Simulation summary

PET-OMat-S (machine-learned potential) gives a neutral bismuth-on-thallium antisite (BiTl) in TlBiS2 (thallium bismuth sulfide) (space group No. 166) ((0001) biaxial strain ε = +1.5%, 28-atom cell, relative to the pure elements) an E_f of 1.35 eV.
DFT-PBEsol predicts that a (001)-oriented surface of Ta4GaSe8 (space group No. 216) (5.2 Å slab) has an average nearest-neighbor distance of 2.519 angstrom, a slab thickness d between the centres of the outermost atoms of 3.424 angstrom and a minimum atomic pair distance r_min of 2.467 angstrom.
DFT-r2SCAN gives a neutral vacant oxygen site (VO) (site 2 of 3) in Mn2Na14O9 (space group No. 147) (supercell of 25 atoms) a total magnetic moment per cell of 10 μB and a maximum site-projected spin moment of 4.334 μB.
vdW-DF2 gives a hafnium atom occupying a niobium lattice site (HfNb) (3-fold site) in Nb4C3Si (space group No. 194) (Hf doping level: 12.5%) (remark: doubtful) an electronic DOS in a window of about ±0.4 eV centered on the Fermi energy of 0.374 states/eV per atom.
DFT-PBE predicts that a (11-20)-oriented surface of δ-tungsten mononitride (space group No. 187) (11.5 Å slab) has a calculated band gap Eg of 0.00 eV.
PBEsol+D3(BJ) gives the (100) surface of GeSiO4 (space group Cmmm) (6.1 Å film) an electron affinity χ of 5.17 eV.
DFT-PBEsol predicts that a (11-20)-oriented surface of NiCoLa2 (space group No. 160) (8.1 Å slab) (remark: doubtful: it includes the strain energy of another functional's geometry) has a surface formation energy of 1.21 J/m².
DFT-PBE gives D022 VNi3 (space group I4/mmm) an electronic DOS in a window of about ±0.2 eV centered on the Fermi energy of 0.663 states/eV per atom and a Fermi velocity averaged over the Fermi surface of 2.731 10⁵ m/s.
LAK gives a (0001) film of MgTiO3 (about 9 Å thick, with Si for the outermost Ti) an electron affinity χ of 3.66 eV.
SevenNet-l3i5 (machine-learned potential) predicts that a (11-20)-oriented surface of Al3CuNi (space group No. 156) (6.1 Å slab) has a surface formation energy of 1.34 J/m².
DFT (LDA) gives a nitrogen atom occupying an oxygen lattice site (NO) (site 1 of 8) in Ti3HfO8 (space group No. 8) (on 1 of 24 sublattice sites) a total magnetic moment per cell of 1 μB and a maximum site-projected spin moment of 0.409 μB.
MACE-MPA-0+D3(BJ) (machine-learned potential) gives a (110)-oriented surface of beta-mercury sulfide (space group No. 216) (10.4 Å slab) a surface formation energy of 0.36 J/m².
DFT-PBEsol predicts that Ni5Pt3Ge2Si2 (space group No. 156) has a lattice constant a of 3.932 angstrom and a cell parameter along the c axis of 11.54 angstrom.
WC predicts that CuAu-ordered GaAlN2 has an ω_max(Γ) of the simulation cell of 699.7 cm^-1 and a ΔH_mix relative to GaN (F-43m) and AlN (F-43m) of 1.204 meV per atom.
MACE-MPA-0+D3(BJ) (machine-learned potential) gives a neutral vacant sulfur site (VS) in W2SSe3 (space group No. 156) (24 atoms per supercell, pure elements as reference) an E_f of 3.65 eV.
DFT-PBE gives a (10-10)-oriented surface of BaCP2 (space group No. 166) (4.5 Å slab) (remark: doubtful: it includes the strain energy of another functional's geometry) a surface formation energy of 0.20 J/m².